Computed values

compound; symmetry; functional; remark; formation enthalpy [eV per atom]
Zn5Se2Te3; R3m; LAK; doubtful: it includes the strain energy of another functional's geometry; -0.69
calcium metaantimonate; C2/m, #12; MACE-MPA-0 (machine-learned potential); -; -1.96
SrYGa4; I-4m2, #119; DFT-LDA; -; -0.57
ordered Cs0.5Rb0.5MgP; P4mm, #99; DFT (PBEsol); -; -0.64